Al(OH)2(H2O)-AsH2 + H2O2 reaction in water (Al–As bond oxidation, cluster model of AlAs), reactants plus 3 explicit H2O, etchant conc. 1 M, multistep oxidative route
functional: r2SCAN-D4/SMD//B3LYP-D4
remark: this method missed its lab check; the change with temperature is unreliable; the metal has fewer neighbors than in many solids, so may react far more easily than its film; the metal may hold too few waters; ωB97M-V's barriers on metals are below measured ones
log10 of the Eyring rate per bond in s⁻¹ (80 °C, 1 mol/L of etchant): 9.6

Mg3CdTe4 in P-43m, Si on Cd's site, an ordered alloy
functional: HSE
distance from the Si atom to its nearest neighbour, Te (charge +2): 2.54 Å
displacement of the Si atom from the lattice site (charge +2): 0.02 Å
distance from the Si atom to its nearest neighbour, Te (charge +1): 2.69 Å
displacement of the Si atom from the lattice site (charge +1): 0.01 Å
distance from the Si atom to its nearest neighbour, Te (charge -1): 2.78 Å
displacement of the Si atom from the lattice site (charge -1): 1.47 Å

solid W(C9H14Si)2 (C9H14Si has SMILES C[Si](C)(C)c1ccccc1), P212121 molecular solid, Z(prim) = 4, packing assumed isostructural with the Cr analogue (hypothetical)
functional: r2SCAN+rVV10//rev-vdW-DF2
remark: the same calculation in rev-vdW-DF2 missed its lab check on differences between like compounds
static sublimation energy (no vibrations): 132.1 kJ/mol
sublimation enthalpy at 298 K (estimated as the static energy minus 2RT): 127.1 kJ/mol

O vacancy decorated with NH near the interface of amorphous HfO2 on amorphous In2O3, 1.0 Å into the a-HfO2 from interface 1
functional: TASK
remark: one site in one model; the passivant doesn't stay bonded at the defect; the defect moves or rebonds away from this site; a nearby site is lower; a lower state of another sort isn't counted; includes a wider rearrangement of the stack; its depth differs with its charge; the same calculation in HSE06 missed its lab check
transition level above valence band of amorphous In2O3 (+6/+5): 0.13 eV
transition level above valence band of amorphous In2O3 (+5/0): 0.95 eV

Ti(CH3)Cl on the Si/Ti-terminated (0001) surface of Ti5Si3
functional: rev-vdW-DF2
remark: this method missed its lab check; the program warned about an electronic state
formation energy (against Ti(s), CH4(g), HCl(g) and H2(g)): -2.60 eV

α-cristobalite SiO2(101) with 4.9 single silanols per nm², gain peak (mostly the O-H stretch of hydrogen-bonded OH bonded to Si) in the infrared difference spectrum (after less before, reacting groups only, field normal to the surface, 20 cm-1 line width) of the step O-Ru(C5H5)* + H2O → O-Ru(OH)* + CpH (earlier: RuCp2 binds at O-H and loses Cp as CpH), 1.6 nm² cell
functional: r2SCAN+rVV10
remark: not checked against measurements; the product may have lower forms
infrared intensity gained (per cell, as that of one line of the same height): 73 km/mol

reaction Al(C2H5)3(g) + 1/2 [Cu(Me-amd)]2(g) → Cu(s) + Al(Me-amd)(C2H5)2(g) + C2H4(g) + 1/2 H2(g), Me-amd: N,N'-dimethylacetamidinate
functional: CCSD(T) with measured sublimation enthalpies
reaction enthalpy at 298 K: -0.91 eV

amorphous In3GaZn2O8 with an amorphous HfO2 overlayer, O atom (bonded to 1 H at 1.05 Å, 1 Ga at 1.87 Å and 1 In at 2.14 Å; bonded to the added H; 5.9 Å into the amorphous In3GaZn2O8 from the interface) at interstitial H (charge +1; 6.2 Å into the amorphous In3GaZn2O8 from the interface) in a stack
functional: PBEsol ΔSCF on HSE06 geometries
remark: atoms' shifts narrowly missed their lab check; one small model of the interface
core-level O 1s binding-energy shift (relative to the same atom without the defect): 1.14 eV
initial-state part of the O 1s shift (relative to the same atom without the defect): 0.60 eV
final-state (screening) part of the O 1s shift (relative to the same atom without the defect): 0.54 eV

TiN(100) surface with one Ti atom 0.2 Å below it replaced by Mn
functional: rev-vdW-DF2
remark: this method missed its lab check on pure metals
substitution energy (Mn taken from a free Mn atom, Ti returned to solid Ti): -0.83 eV
segregation energy (from the like site 4.2 Å deep, negative if this site is favored): -0.35 eV

oxidation of the Si-H bond of Si(OSiH3)(SiH3)2-H by H2O2 in aqueous NH3-containing solution, Si(OSiH3)(SiH3)2-H modelling native SiOx on Si, 3 additional explicit water molecules, 1 M preassociated etchant, stepwise oxidation
functional: PBE0-D3(BJ)/SMD//B3LYP-D4
remark: this method missed its lab check; the change with temperature is unreliable
log10 of the Eyring rate per bond in s⁻¹ (80 °C, 1 mol/L of preassociated etchant): 1.5

amorphous Hf2Si2O5N2, one N2 molecule, at one cell's bottleneck, in a ring of 4 Hf, 2 Si, 1 N and 5 O atoms, centred 1.08 Å from the nearest atom of the undisturbed glass, closest contact N to O 2.35 Å
functional: r2SCAN on r2SCAN+rVV10 geometries
remark: not checked against measurements; a learned potential made the glass; bonds of the glass change; for the intact gas, which may also react with the glass; the barrier is only a lower bound for its path
barrier to permeation (highest point of the easiest path through the glass, relative to the free gas): 4.09 eV
barrier to diffusion (highest point of the easiest path through the glass, relative to the lowest site): 4.34 eV

fluorinated α-phase Al2O3(0001) with 10.2 F per square nanometre, ligand transfer F* + In(CH3)3 → CH3* + InF(CH3)2, which hands CH3 to a top Al atom (originally bonded to 2 O and 2 F), 1.37 nm² surface cell
functional: r2SCAN+rVV10
remark: the starting site has a lower form
zero-point correction to the adsorption energy before reaction: 0.09 eV
zero-point correction to the reaction energy (from the separated reactants to the separated products): 0.01 eV